DFT results

According to r²SCAN, Nb4W5Mo (space group P4/mmm) (-1.6% uniaxial strain along [100]) has a cell volume per atom of 16.5 A^3/atom.